Within r2SCAN and HSE06, Co1 Na5 O2 S1 (P4/mmm, no. 123) is found to have a maximum polar-mode LO frequency ωLO of 816 cm-1.
Within r2SCAN+U and HSE06, Ca2Mn2Si4O11(OH)4·2H2O (C2) is found to have a maximum polar-mode LO frequency ωLO of 3757 cm-1.
PdSb2O6 (P-31m) was studied in r2SCAN and HSE06, where its maximum polar-mode LO frequency ωLO equals 695 cm-1.
Within r2SCAN, Cd1 Ge1 Li2 O4 (Pmn2₁, no. 31) is found to have a maximum polar-mode LO frequency ωLO of 802 cm-1.
Cu3 Se2 Ta1 Te2 (Cmm2, no. 35) was studied in r2SCAN and r2SCAN+rVV10, where its maximum polar-mode LO frequency ωLO equals 279 cm-1.
Within r2SCAN and HSE06, La2 O6 Ru1 Zn1 (R-3, no. 148) is found to have a maximum polar-mode LO frequency ωLO of 685 cm-1.
Within r2SCAN, β-Li₃PO₄ (Pmn2₁, no. 31) is found to have a maximum polar-mode LO frequency ωLO of 1138 cm-1.
Ca2 F6 Mn1 (P4₂/mnm, no. 136) was studied in r2SCAN+U and HSE06, where its maximum polar-mode LO frequency ωLO equals 504 cm-1.
Cr1 H2 O10 P3 (P2₁/c, no. 14) was studied in r2SCAN+U and HSE06, where its maximum polar-mode LO frequency ωLO equals 3496 cm-1.
Ca4 Mn2 O7 (Cmce, no. 64) was studied in r2SCAN+U and HSE06, where its maximum polar-mode LO frequency ωLO equals 812 cm-1.
Within r2SCAN, orthorhombic LaInO3 (Pnma) is found to have a maximum polar-mode LO frequency ωLO of 609 cm-1.
F1 Na5 Nd4 O16 Si4 (I-4, no. 82) was studied in r2SCAN, where its maximum polar-mode LO frequency ωLO equals 1031 cm-1.
Within PBEsol+U, spinel CoCr2O4 (Fd-3m) is found to have a maximum polar-mode LO frequency ωLO of 672 cm-1.
Ag4 O4 S1 Te1 (P2₁3, no. 198) was studied in r2SCAN, where its maximum polar-mode LO frequency ωLO equals 1139 cm-1.
Ba1 Cu1 Gd1 Se3 (Cmcm, no. 63) was studied in r2SCAN+rVV10 and PBEsol, where its maximum polar-mode LO frequency ωLO equals 212 cm-1.
AgC4N3 (Ima2) was studied in r2SCAN and r2SCAN+rVV10, where its maximum polar-mode LO frequency ωLO equals 2299 cm-1.
Within r2SCAN and r2SCAN+rVV10, In7AlAs8 (F-43m) is found to have a maximum polar-mode LO frequency ωLO of 327 cm-1.
Within r2SCAN+U and HSE06, BaLaNiNbO6 (P1) is found to have a maximum polar-mode LO frequency ωLO of 762 cm-1.
Within r2SCAN, Ba2Ti11O24 (P1) is found to have a maximum polar-mode LO frequency ωLO of 877 cm-1.
Cr2 F6 Sr1 (C2/m, no. 12) was studied in r2SCAN+U and HSE06, where its maximum polar-mode LO frequency ωLO equals 565 cm-1.
Within r2SCAN and r2SCAN+rVV10, BiF5 (I4/m) is found to have a maximum polar-mode LO frequency ωLO of 627 cm-1.
Within r2SCAN and r2SCAN+rVV10, Ba1 Cu1 Sc1 Se2 Te1 (Cmcm, no. 63) is found to have a maximum polar-mode LO frequency ωLO of 255 cm-1.
Cl2 Co1 H6 N2 (C2/m, no. 12) was studied in r2SCAN+U+rVV10 and HSE06, where its maximum polar-mode LO frequency ωLO equals 3524 cm-1.
cubic perovskite CsCdCl₃ was studied in r2SCAN and r2SCAN+rVV10, where its maximum polar-mode LO frequency ωLO equals 280 cm-1.